DFT results

trigonal ordered MoS₀.₅Se₁.₅ in P-3m1, P-3m1 chemical order, 5% hetero-pairs
functional: PBE+D3(BJ)
energy relative to the P-6m2 order: -1.292 meV/atom

trigonal GeTiO₄ in P-3m1, P-3m1 chemical order, 25% hetero-pairs
functional: HSE06
remark: doubtful: it includes the strain energy of another functional's geometry
energy relative to the P-6m2 order: 41.35 meV/atom